DFT results

| Formula | System | Functional | Remark | Result |
|---|---|---|---|---|
| reduced-density amorphous InGaZnO4 (ρ = 4.75 g cm⁻³) | O atom (bonded to 1 Ga and 2 Zn; 2.68 Å from the defect) at an O vacancy holding one H (charge -1; as H on metal; the missing O was bonded to 3 In; nearest metals In at 1.6 Å, In at 1.9 Å, In at 2.1 Å, Zn at 3.0 Å and Zn at 3.3 Å) | LAK on r2SCAN geometries | such values missed their lab check; a learned potential made the glass; it may ionize in a larger cell; metals trap two of the electrons, and in HSE06 such forms are almost never as stable as charge +1; the sign means little, as η is near 1 | ¹⁷O NMR quadrupolar coupling parameter C_Q 4.32 MHz |
| non-crystalline In–Ga–Zn oxide with [In]:[Ga]:[Zn] = 5:1:6 | O atom (bonded to 1 Ga and 2 Zn; 3.41 Å from the defect) at an O vacancy holding one H (charge -1; as H on metal; the missing O was bonded to 4 In; nearest metals In at 1.7 Å, In at 2.2 Å, In at 2.3 Å, In at 2.6 Å and In at 3.7 Å) | LAK on r2SCAN geometries | such values missed their lab check; a learned potential made the glass; it may ionize in a larger cell; metals trap two of the electrons, and in HSE06 such forms are almost never as stable as charge +1 | ¹⁷O NMR quadrupolar coupling parameter C_Q 3.64 MHz |
| amorphous oxide of Ga and Zn in the atomic ratio 1:2 | O atom (bonded to 4 Zn; 3.86 Å from the defect) at interstitial H (charge -1; as a hydroxyl; nearest metals Zn at 2.4 Å, Ga at 2.5 Å, Zn at 2.5 Å, Zn at 2.5 Å and Ga at 3.0 Å) | r2SCAN | such values missed their lab check; a learned potential made the glass; metals trap two of the electrons, and in HSE06 such forms are almost never as stable as charge +1 | ¹⁷O NMR quadrupolar coupling parameter C_Q -1.75 MHz; quadrupolar asymmetry parameter ηQ 0.69 |
| non-crystalline In–Ga–Zn oxide with [In]:[Ga]:[Zn] = 1:1:2 | O atom (bonded to 4 Zn at 1.93 to 2.08 Å), defect-free, melt-quenched sample 5 | LAK on r2SCAN geometries | such values missed their lab check; a learned potential made the glass | ¹⁷O NMR quadrupolar coupling parameter C_Q 1.59 MHz |
| non-crystalline In–Ga–Zn oxide with [In]:[Ga]:[Zn] = 10:1:1 | O atom (bonded to 4 In; 3.02 Å from the defect) at interstitial H (charge -1; as a hydroxyl; nearest metals In at 2.4 Å, In at 2.5 Å, In at 2.5 Å, In at 2.6 Å and In at 3.1 Å) | LAK on r2SCAN geometries | such values missed their lab check; a learned potential made the glass; it may ionize in a larger cell; metals trap two of the electrons, and in HSE06 such forms are almost never as stable as charge +1; includes a lasting rearrangement of the glass | ¹⁷O NMR quadrupolar coupling parameter C_Q -1.50 MHz |
| amorphous In2O3 | O atom (bonded to 4 In; 3.37 Å from the defect) at an O vacancy holding one H (charge +1; as H on metal; the missing O was bonded to 3 In; nearest metals In at 1.9 Å, In at 2.0 Å, In at 2.9 Å, In at 3.6 Å and In at 3.7 Å) | r2SCAN | such values missed their lab check; a learned potential made the glass | ¹⁷O NMR quadrupolar coupling parameter C_Q -3.29 MHz; quadrupolar asymmetry parameter ηQ 0.67 |